Computed values

wurtzite AlN in P6₃mc, no. 186, arsenic at an interstitial site by r2SCAN with HSE06 band edges => number of unpaired electrons in the +5 charge state 0.00, number of unpaired electrons in the +3 charge state 0.00, number of unpaired electrons in the +2 charge state 1, number of unpaired electrons in the +1 charge state 0.00, number of unpaired electrons in the 0 charge state 1, number of unpaired electrons in the -1 charge state 0.00
(H₃O)LiSO₄ in Pna2₁, no. 33, substitutional europium impurity at the lithium site by r2SCAN with HSE06 band edges (remark: further charges may be stable) => ZPL energy for electron capture by the +2 charge state 5.29 eV, Franck–Condon relaxation energy on electron trapping by the +2 charge state 1.16 eV, average phonon energy for electron capture in charge state +2 94 meV, classical energy barrier to non-radiative electron capture by the defect in charge state +2 3.71 eV, emission maximum assuming radiative electron capture by a center of charge +2 4.14 eV, full width at half maximum of the emission band at 300 K for electron capture at charge +2 0.80 eV
InAlO₃ in P6₃/mmc, no. 194, aluminum antisite on the indium site, at the chemical potential limit most favorable to the defect by r2SCAN with HSE06 band edges => defect formation energy with E_F halfway between the VBM and CBM 0.37 eV
CePdIn₄ (010) in Cmcm, no. 63, top layer a half-occupied layer of In, then In by r²SCAN => averaged surface energy E_surf 0.88 J/m^2, directionally averaged mean tensile surface stress f 0.9 N/m